lone rhodium adatom at a B step on Rh(111) whose edge has tin in every second site
functional: transition-state theory on r²SCAN+rVV10 with PBEsol's prefactor
remark: this method missed its lab check on barriers; the adatom is metastable, as it's lower once it enters or rearranges the surface; the slab's magnetism may be an artefact; the added element's arrangement is assumed
hop-over (roll-over) step-descent rate per path at 25 °C: 0.078 s⁻¹
hop-over (roll-over) step-descent rate per path at 100 °C: 36 s⁻¹
hop-over (roll-over) step-descent rate per path at 250 °C: 40000 s⁻¹
hop-over (roll-over) step-descent rate per path at 400 °C: 1.9e+06 s⁻¹